Simulation summary

trigonal AlB2As3 [P3m1]; DFT-r2SCAN; V/N 17 Å³ per atom
orthorhombic Si [Cmmm]; SG4; average DOS within approximately ±0.4 eV of the Fermi level 0.364 states/eV per atom; Γ-point frequency of the computational cell's topmost phonon branch 355.6 cm-1